Simulation summary

r2SCAN run on tetragonal Sc₂AuAlC (space group #123) finished: mean Bader charge (Sc) = 1.65 e, mean Bader charge (Au) = -2.16 e, mean Bader charge (Al) = 1.69 e, mean Bader charge (C) = -2.84 e
r2SCAN run on tetragonal CaLaPd₅As₂ (space group #123) finished: volume = 18.5 Å³ per atom
r²SCAN + spin-orbit coupling run on Rb2Th(BO3)2 (space group R-3m) finished: valence spin splitting = 0.00 meV, valence spin splitting coefficient α = 0.00 eV Å, conduction spin splitting = 0.00 meV, conduction spin splitting coefficient α = 0.00 eV Å
r²SCAN+rVV10 run on monoclinic C₇H₂N₄O₄ (space group #14) finished: hole mass (at 3° from c) = 2.9 m_e, hole mass (along b) = 3.2 m_e, hole mass (at 3° from the normal to the bc plane) = 17 m_e
r2SCAN run on orthorhombic Sc₆Co₂Zn (space group #71) finished: states at the Fermi level per eV per atom of its element (Sc 3d) = 1.06, states at the Fermi level per eV per atom of its element (Co 3d) = 0.61, states at the Fermi level per eV per atom of its element (Zn 3d) = 0.025
r²SCAN+rVV10 run on K2GeSe4 (space group P21/c) finished: field gradient Vzz (Ge) = -8.75 ×10²¹ V/m², field gradient's asymmetry (Ge) = 0.65, quadrupole coupling size (Ge) = 41.5 MHz, highest NQR line (Ge) = 6.67 MHz
r2SCAN run on hexagonal Ta₃V₂Ge₃ (space group #193) finished: electrons per atom (filled shells, Ge 4p) = 3.0, band centre from the Fermi level (filled shells, Ge 4p) = -4.09 eV
r²SCAN+U+rVV10 run on monoclinic Cs₂FeI₄ (space group #11) finished: nearest neighbours (Fe–I) = 2.64 Å, nearest neighbours (Cs–I) = 3.76 Å
r2SCAN run on Ta2NbCo9 (space group R-3m) finished: states at the Fermi level = 0.74 per eV per atom
r2SCAN run on La2CuNpS5 (space group Cmc21) finished: sizes of spin moments (with spin-orbit coupling, Np) = 3.36 μB, net spin moment (with spin-orbit coupling) = 3.79 μB per formula unit
r²SCAN+rVV10 run on monoclinic KLiAgCl₃ (space group #11) finished: mean Bader charge (K) = 0.86 e, mean Bader charge (Li) = 0.90 e, mean Bader charge (Ag) = 0.56 e, mean Bader charge (Cl) = -0.78 e
r²SCAN+rVV10 run on orthorhombic CsMgPuSe₃ (space group #63) finished: magnetic moment = 0.00 μB per atom